{"formula": "Si2GeO6", "sg": "C222", "case": "-1.6% biaxial strain in the (001) plane", "xc": "DFT (PBE)", "longest Ge–neighbour distance in the first coordination sphere [Å]": 1.741, "lattice strain Δd/d0 of the (001) planes [%]": 1.949}
{"formula": "CGeSi4", "sg": "Imm2", "case": "[100] axis strained uniaxially by -3%", "xc": "DFT (PBEsol)", "longest Ge–neighbour distance in the first coordination sphere [Å]": 2.328, "mean strain normal to the load axis [%]": 0.846}
{"formula": "thortveitite-type indium germanate", "sg": "C2/m", "case": "(001)-plane biaxial strain: +3%", "xc": "DFT (PBEsol)", "longest Ge–neighbour distance in the first coordination sphere [Å]": 1.769, "lattice strain Δd/d0 of the (001) planes [%]": -3.253}
{"formula": "Ge8S3Se5", "sg": "C2/m", "case": "at 0.5 GPa", "xc": "r2SCAN meta-GGA", "longest Ge–neighbour distance in the first coordination sphere [Å]": 2.798, "relative change in volume ΔV/V0 [%]": -0.824}